compound & functional & remark & hole self-trapping energy [eV] \\
\hline
β-GeSe$_2$ & r2SCAN+rVV10 & no self-trapped carrier was found & 0.00 \\